{"compound": "α-cristobalite SiO2(101) with 4.9 single silanols per nm²", "system": "band of the O-H stretch of weakly hydrogen-bonded OH bonded to Si (one mode per cell) at the reacting site before the step Al-O-H* + Hf(NMe2)4 → Al-O-Hf(NMe2)3* + HNMe2 (earlier: AlMe3 monomer binds at O-H and loses Me as CH4, then H2O replaces the grafted group's Me with OH, releasing CH4 (twice)), 1.6 nm² cell", "method": "rev-vdW-DF2", "remark": "not checked against measurements", "per-cell infrared absorption intensity for light polarized normal to the surface [km/mol]": 64}
{"compound": "(2×1)-reconstructed Si(100) surface with each dimer capped by one OH and one H and all OH on the same side of the row", "system": "band of the bend of SiH bonded to three Si (2 modes per cell) at the reacting site before the step O-H* + O-HfCl3* → (O)2HfCl2* + HCl (earlier: HfCl4 binds at O-H and loses Cl as HCl), simulation cell of 1.2 nm²", "method": "r2SCAN+rVV10", "remark": "not checked against measurements", "per-cell infrared absorption intensity for light polarized normal to the surface [km/mol]": 1.2}